DFT results

Task: estimate the r2SCAN result for an O atom (bonded to 1 Ga and 2 Zn at 1.83 to 1.97 Å) in low-density non-crystalline InGaZnO4 (mass density 4.75 g/cm³) (melt-quench model no. 3, without defects) (remark: such values missed their lab check; a learned potential made the glass).
Answer: quadrupole coupling C_Q of ¹⁷O 5.29 MHz and field-gradient asymmetry η 0.25

Q: What does rev-vdW-DF2 give for the reaction Sc(Me-amd)Cp2(g) + 23/4 [AlH(CH3)2]2(g) → Al3Sc(s) + 12/5 AlCp(g) + 61/10 Al(CH3)3(g) + 2 HCN(g) + 59/10 H2(g) + 47/10 CH4(g) (Me-amd: N,N'-dimethylacetamidinate) (remark: this method missed its lab check, putting depositions too far uphill)?
A: The electronic reaction energy is 8.76 eV, the reaction free energy with each gas at 1 bar (200 °C) is -1.15 eV, the reaction free energy with each gas at 1 bar (300 °C) is -3.03 eV and the reaction free energy with each gas at 1 bar (400 °C) is -4.89 eV.

Task: estimate the DD-PBE0 on HSE06 geometries result for a C interstitial complexed with a P-on-Si substitution in 4H-silicon carbide [P63mc, #186] (4H polytype, charge 0, spin 1/2, on the hexagonal site of Si, about Cs symmetry, nucleus: Si with 4 C at 1.83 to 1.89 Å, 3.62 Å from the atom with the most spin, mean of 2 alike).
Answer: net spin on the atom (in its Voronoi cell) 0.004 electrons

Task: estimate the CCSD(T)//ωB97X-D3(BJ) result for SiCl2⁻ formation by electron attachment to gas-phase SiHCl2 with loss of a neutral hydrogen atom (remark: not checked against measurements).
Answer: thermochemical threshold energy at 0 K 0.82 eV

Task: estimate the RPBE//rev-vdW-DF2 result for adsorbed AlI4 on Al-terminated Al3Ti(110) (remark: the same calculation in rev-vdW-DF2 missed its lab check; a pose with a barely broken bond is lower; some starts fell apart, so it may be short-lived).
Answer: formation energy (against Al(s), HI(g) and H2(g)) -4.45 eV

Task: estimate the ωB97M-V//ωB97X-D3(BJ) result for the gas-phase dissociative ionization e⁻ + SH(NMe2) → S(NMe2) + H⁺ + 2 e⁻ (remark: not checked against measurements).
Answer: thermochemical threshold energy at 0 K 16.37 eV

Q: What does r2SCAN+rVV10 give for the reaction MoCl5 → MoCl4* + Cl* at a full inhibitor layer of (dimethylamino)dimethyl(octyl)silane (bound by SiMe2(nOct)(NMe2) + H* → SiC10H23* + C2H7N; 2.7 per nm²), less one molecule per cell, on amorphous Al2O3 surface with an OH density of 7.2 nm⁻² (in-plane cell area 1.11 nm²) (remark: not checked against measurements; energies may be too low, as the slab itself rearranged; in the adsorbed product the ligand only bridges to the surface; one patch of a glass that a learned potential made; the slab has a lower form)?
A: The reaction energy (from the separated reactants to the adsorbed products) is -1.00 eV.

Task: estimate the r2SCAN-D4//ωB97X-D3(BJ) result for dissociative electron ionisation of an isolated TaFCl molecule giving neutral TaF, Cl⁺ and 2 outgoing electrons (remark: not checked against measurements; a ground state's spin is unsure).
Answer: thermochemical threshold energy at 0 K 18.43 eV

Task: estimate the r2SCAN result for an O atom (bonded to 1 In and 3 Zn; 3.87 Å from the defect) at an O vacancy holding one H (charge +1; as H on metal; the missing O was bonded to 1 In, 1 Ga and 1 Zn; nearest metals Ga at 1.8 Å, In at 2.1 Å, Zn at 2.4 Å, In at 3.2 Å and Zn at 3.3 Å) in a-InGaZnO (In:Ga:Zn = 4:2:3) (remark: not checked against measurements; a learned potential made the glass; without the cell's charged background, about 0.2 eV higher per unit of positive charge; with the core hole its sign may differ).
Answer: initial-state O 1s binding-energy shift (relative to its element's mean in the defect-free film) 0.06 eV and initial-state O 1s binding-energy shift (relative to the same atom without the defect) 0.10 eV

Q: What does r2SCAN+rVV10 give for the reaction Si-O + HF → Si-F + H-O of one molecule with one Si-O bond in normal-density amorphous SiO2 generated by bond switching (lowest-lying among such bonds considered) (remark: barely checked against measurements; the glass is a bond-switching model; probably about 0.2 eV too low, to judge by coupled cluster on molecules; the attacked bond doesn't fully break)?
A: The transition-state energy (relative to the free gas and the empty glass) is 0.11 eV.

Q: What does r2SCAN+rVV10 give for the etch step H(g) → H (on the site's own Si), with the surface's Ge-Si parted (the first reaction of H• near the Si-Si dimer bond of (*Ge)2(*SiH)SiH; Ge in place of two of the site's Si neighbours) on silicon (100)-(2×1) with a single hydrogen on each dimer atom (1.18 nm² slab cell)?
A: The length of the new Si-H bond in the product is 1.50 Å.

Q: What does optB88-vdW//rev-vdW-DF2 give for BN(ads) on CoAl(110) with Al/Co termination (remark: the same calculation in rev-vdW-DF2 missed its lab check)?
A: The formation energy (against BH3(g), NH3(g) and H2(g)) is -1.07 eV.

Task: estimate the harmonic transition-state theory on RPBE//rev-vdW-DF2 result for the reaction Al(dmap)(CH3)2* → Al(dmap)(CH3)* + CH3* on Cu(111) (dmap: 1-dimethylamino-2-propoxide).
Answer: log10 of the backward rate constant in s⁻¹ (300 °C, per site at unit coverages) 7.0 and log10 of the reaction probability per collision from the gas (300 °C) -18.5

Task: estimate the harmonic transition-state theory on rev-vdW-DF2 result for the reaction Ru(CH2CHCHCH2)(CO)3* + O* → Ru(CH2CHCHCH)(CO)3* + OH* on Ru(0001) (remark: this method missed its lab check on barriers; a much lower path may exist).
Answer: log10 of the forward rate constant in s⁻¹ (200 °C, per site at unit coverages) -12.3, log10 of the forward rate constant in s⁻¹ (300 °C, per site at unit coverages) -7.7, log10 of the forward rate constant in s⁻¹ (400 °C, per site at unit coverages) -4.4 and log10 of the backward rate constant in s⁻¹ (300 °C, per site at unit coverages) -4.8

Task: estimate the r2SCAN ΔSCF on HSE06 geometries result for an As atom (bonded to 1 As at 2.55 Å, 1 Ga at 2.59 Å and 1 In at 2.76 Å; 0.0 Å from the defect's centre; 0.9 Å into the In0.5Ga0.5As from the interface) at an As dangling bond (backed by one Al, one Ga and one In) (charge +1; 0.9 Å into the In0.5Ga0.5As from the interface) in a stack of Al2O3 on In0.5Ga0.5As(001) (As-term.) (remark: atoms' shifts narrowly missed their lab check; one small model of the interface; the alloy is an ordered stand-in; atoms move off their sites; the defect has rebonded away from its first site).
Answer: core-level As 3d binding-energy shift (relative to the same atom without the defect) -0.02 eV

Q: What does ωB97M-V/SMD//B3LYP-D4 with no outer waters give for aqueous [Co(CH3O3S)(H2O)5]⁺ (octahedral, quartet, ligand bound by 1 sulfuryl O; ligand, in any protonation state: methanesulfonate)?
A: The Wiberg bond order from Co to the ligand's sulfuryl O is 0.17 and the Wiberg bond order from Co to water is 0.16.